compound, functional, Ti-N bond length in the transition state (breaking bond) [Å], magnitude of the imaginary frequency at the transition state in the rigid-slab approximation [cm⁻¹], q_Bader(ads) at the TS [e], zero-point energy correction to the forward activation energy [eV]
elementary step Ti(NH3)I* → TiI* + NH3* on TiN(100) with mixed N/Ti termination, rev-vdW-DF2, 2.73, 82, 0.22, -0.02